Simulation summary

r²SCAN+rVV10 gives one Cs atom on free-standing graphene with a divacancy whose 4 rim atoms are replaced by N and O in turn (where it lands) a Bader effective charge of Cs, positive for electron loss of 0.90 e, a Hirshfeld atomic spin moment, Cs of 0.00 Bohr magnetons, a net spin moment of 0.0 Bohr magnetons, a shortest Cs–N distance d_min of 2.94 angstrom and a shortest Cs–O distance d_min of 2.98 angstrom.